[LDA] rhombohedral SnS2 (space group R-3m), 2D slab, 2 layers: ionization energy = 6.96 eV; vs measured: SnS2 (P-3m1): ionisation energy = 6.44 eV (single crystal, 300 K, slight surface contamination, possible band bending, XPS)
[HSE06] tetragonal FeAl5 (space group I4/mcm), Al_Fe^0, 24-atom cell: density of states within about 0.4 eV of the Fermi level = 0.269 states/eV per atom
[r2SCAN+D3(BJ)] orthorhombic La2SnO5 (space group Pbam) (remark: doubtful: it includes the strain energy of another functional's geometry): formation energy = -3.12 eV per atom
[PBEsol+DMFT] rhombohedral Cr2AlC (11-20) (space group R3m), 5.6 Å film: largest lasting moment of a d shell in the paramagnet = 2.521 μB, largest instantaneous moment of a d shell = 2.990 μB
[r²SCAN] Au3In (space group Pm-3m), neutral In vacancy, 32-atom cell: mean outward shift of the defect site's first shell of neighbours = -0.071 Å, largest shift of a host atom = 0.071 Å
[LDA] monoclinic VSnS4 (space group C2/m), 2D slab, 1 layer (remark: doubtful: it includes the strain energy of another functional's geometry): formation energy = -0.59 eV per atom
[PBEsol] Pt11Al5 (space group P2/m), Ir substituting for Pt (site 1 of 7), 1 in 22: substitution energy = 0.70 eV
[TM] Sc2NiAl4Si2, (001)-cut slab, about 9 Å thick (on the ordered crystal's own axes), with Hf for the outermost Sc: work function = 3.54 eV
[PBEsol] triclinic Sc6C2PSe3 (space group P-1), Sc_i^0, 36-atom cell: density of states within about 0.4 eV of the Fermi level = 0.348 states/eV per atom
[LDA] triclinic Sn4Ge3 (space group P1), Va_Ge^0 (site 1 of 6), 28-atom cell (remark: doubtful: a label or description may not fit the structure that was computed): density of states within about 0.4 eV of the Fermi level = 0.256 states/eV per atom
[LDA] beta-PbO2 (space group P42/mnm), H substituting for O, 1 in 16 (remark: doubtful: it includes the strain energy of another functional's geometry): substitution energy = 2.17 eV
[LDA] Ba2VO4 (space group I4/mmm): formation energy = -3.21 eV per atom
[LDA] Cu7GaSi2 (space group I4/mmm), (100) surface, 7.9 Å film: work function = 4.93 eV
[r²SCAN] triclinic Cu3Mo2O9 (space group P-1), W_Mo (site 2 of 2), 1 in 4 (remark: doubtful: two programs disagree under PBEsol): net spin moment of the cell = 6 μB
[optB88-vdW] rhombohedral Rh3In4 (10-11) (space group R-3m), 11.5 Å film (remark: doubtful: it includes the strain energy of another functional's geometry): surface energy = 1.35 J/m²
[PBEsol] cubic Ca12Sn3SiO4 (space group Im-3m): volume = 21.4 Å³ per atom